| Formula | System | Theory | Remark | Result |
|---|---|---|---|---|
| elementary step MoBr4* → MoBr3* + Br* on C2H5-covered Mo(110) with 3.6 preadsorbed C2H5 per nm² | 1.12 nm² surface supercell | r2SCAN+rVV10//rev-vdW-DF2 | the same calculation in rev-vdW-DF2 missed its lab check on clean surfaces' barriers; an adsorbed state may be short-lived; the saddle has no imaginary mode on a rigid slab; an earlier saddle may be higher; further bonds break past the saddle | intrinsic activation energy of the surface step, from the adsorbed reactant 0.35 eV |
| dissociation of adsorbed CH3CCH into adsorbed CH2CCH and H on the Hf/N-terminated HfN(100) surface | - | rev-vdW-DF2 | this method missed its lab check | intrinsic activation energy of the surface step, from the adsorbed reactant 1.13 eV; saddle-point energy with respect to the gaseous reactant -0.52 eV |
| reaction Al(iPr-amd)I* → Al(iPr-amd)* + I* on Al/Cu-terminated η2-CuAl(001) (axes b < c < a) | iPr-amd: N,N'-diisopropylacetamidinate | rev-vdW-DF2 | this method missed its lab check; the top lies below the separated reactants or products | intrinsic activation energy of the surface step, from the adsorbed reactant 0.46 eV |
| H2O* → OH* + H* on Ru(10-15) precovered with 1.2 dmbd nm⁻² | 1.69 nm² cell, dmbd: 2,3-dimethylbutadiene | r2SCAN+rVV10//rev-vdW-DF2 | the same calculation in rev-vdW-DF2 missed its lab check on clean surfaces' barriers | intrinsic activation energy of the surface step, from the adsorbed reactant 0.50 eV; activation energy of the reverse reaction from the separately adsorbed products 1.53 eV |
| reaction CH2N* → CH2* + N* on Al-terminated D023-ZrAl3(110) | - | r2SCAN+rVV10//rev-vdW-DF2 | the same calculation in rev-vdW-DF2 missed its lab check | intrinsic activation energy of the surface step, from the adsorbed reactant 1.43 eV |
| H atom transfer from adsorbed NiHCl to the Al-terminated NiAl(100) surface, leaving NiCl* | - | r2SCAN+rVV10//rev-vdW-DF2 | the same calculation in rev-vdW-DF2 missed its lab check | intrinsic activation energy of the surface step, from the adsorbed reactant 0.75 eV |
| decomposition of surface-bound cyclo[CH(SiCl2)CHCHCHCH] to surface cyclopentadienyl and surface SiCl2 on Mo5Si3(110) terminated by Si | - | r2SCAN+rVV10//rev-vdW-DF2 | the same calculation in rev-vdW-DF2 missed its lab check | intrinsic activation energy of the surface step, from the adsorbed reactant 1.00 eV |
| reaction SiH3CH3* → CH3* + SiH3* on Ru/Si-terminated CsCl-type RuSi(110) precovered with 8.2 CH3 per nm² | 0.97 nm² surface supercell | rev-vdW-DF2 | this method missed its lab check on clean surfaces' barriers; the surface itself rearranges; the layer rearranges into a higher form than its reference, and a lower one may exist; the saddle has no imaginary mode on a rigid slab; the saddle is mainly another motion than the bond's breaking | intrinsic activation energy of the surface step, from the adsorbed reactant 2.20 eV; activation energy of the reverse reaction from the separately adsorbed products 0.93 eV |